First-principles data

tetragonal Ba3Si4 (space group #136)
functional: DFT-r2SCAN
⟨V_Bader⟩(Ba): 30.4 Å^3
⟨V_Bader⟩(Si): 32.1 Å^3

FeNi5 (space group Amm2)
functional: DFT-r2SCAN
remark: metallic, and in good metals electrons carry most of the heat
bulk/shear modulus ratio: 2.51
P-wave velocity VP: 6.01 km/s
S-wave velocity VS: 3.06 km/s
Debye-averaged speed of sound: 3.43 km/s
θ_Debye: 463 K
κL,min: 1.4 W m-1 K-1

rhombohedral Sr3Pd7Si2 (space group #166)
functional: DFT-r2SCAN
Sr 4d contribution to N(EF) in states per eV per Sr atom: 0.28
Pd 4d contribution to N(EF) in states per eV per Pd atom: 0.24
Si 3p contribution to N(EF) in states per eV per Si atom: 0.52

monoclinic K2CeMgS4 (space group #10)
functional: r2SCAN+rVV10
minimum cerium–sulfur bond distance d_min: 2.68 Å
minimum magnesium–sulfur bond distance d_min: 2.68 Å
minimum potassium–sulfur bond distance d_min: 3.14 Å

orthorhombic YPdPtAg (space group #47)
functional: DFT-r2SCAN
density of states at the Fermi level: 0.18 per eV per atom

orthorhombic V3Cr2B6 (space group #65)
functional: DFT-r2SCAN
ωp: 4.15 eV
RMS Fermi velocity: 3.32 ×10⁵ m/s
electrical resistivity times electron MFP: 10.5 ×10⁻¹⁶ Ω m²
min. plasma freq.: 3.50 eV
largest principal plasma frequency: 4.50 eV
resistivity × MFP along the best axis: 9.01 ×10⁻¹⁶ Ω m²

orthorhombic SrCaCuGeSi2 (space group #69)
functional: DFT-r2SCAN
⟨V_Bader⟩(Sr): 18.7 Å^3
⟨V_Bader⟩(Ca): 14.9 Å^3
⟨V_Bader⟩(Cu): 20.2 Å^3
⟨V_Bader⟩(Ge): 27.8 Å^3
⟨V_Bader⟩(Si): 24.8 Å^3

tetragonal Cu6TiNbTe8 (space group #115)
functional: r2SCAN+rVV10
remark: metallic, and in good metals electrons carry most of the heat
bulk/shear modulus ratio: 1.81
P-wave velocity VP: 3.11 km/s
S-wave velocity VS: 1.76 km/s
Debye-averaged speed of sound: 1.95 km/s
θ_Debye: 198 K
κL,min: 0.43 W m-1 K-1

orthorhombic K3OCl (space group #62)
functional: r2SCAN + SOC
spin-orbit-induced spin splitting in the valence band: 0.00 meV
coefficient α of the SOC-induced valence-band spin splitting: 0.00 eV Å
energy separation of the spin-split conduction bands: 0.00 meV
CB spin-splitting coefficient α: 0.00 eV Å

Na6MnBr8 (space group Fm-3m)
functional: r2SCAN+U+rVV10
site-averaged Mn spin moment (incl. induced contributions): 5 μ_B

cubic ordered Hf0.5Zr0.5Fe (space group #225)
functional: DFT-r2SCAN
400–700 nm absorption cross section per volume of a sphere in water in the small-particle limit: 11 μm²/μm³
700–1350 nm absorption cross section per volume of a sphere in water in the small-particle limit: 4.4 μm²/μm³

Pt4Cu2In2B (space group I4/mmm)
functional: DFT-r2SCAN
mean Bader effective charge QB of Pt: -0.68 e
mean Bader effective charge QB of Cu: 0.26 e
mean Bader effective charge QB of In: 0.94 e
mean Bader effective charge QB of B: 0.32 e